With HISS, we obtain for a vacant oxygen site in monoclinic HfO2 (on the O site with 4 Hf neighbours at a mean 2.20 Å, net spin 1 μB at charge +1 and 0 μB at charge 0, in a metastable form at charge +1) (remark: the host also self-traps holes; such values missed their lab check) a luminescence band width at 0 K for capture of a hole by the defect with charge 0 of 0.50 eV.
With HISS, we obtain for palladium at a substitutional site in c-Si (net spin 1 μB at charge +1 and 0 μB at charge 0) (remark: the spin is unsure; a lower electronic state was found; such values missed their lab check) a luminescence band width at 0 K for capture of a hole by the defect with charge 0 of 0.13 eV.